Computed values

At the ωB97X-V level, an intermediate of the gas-phase ligand exchange WOF4 + BH3 → WH(O)F3 + BH2F (singlet, with both the old and the new bonds) shows a bond length d_W–B of the additional bond between the two reacting species of 2.62 Å, a Mayer bond order (MBO) of the additional W–B bond linking the reactants of 0.23 and a Hirshfeld charge of the first reactant fragment of 0.08 e.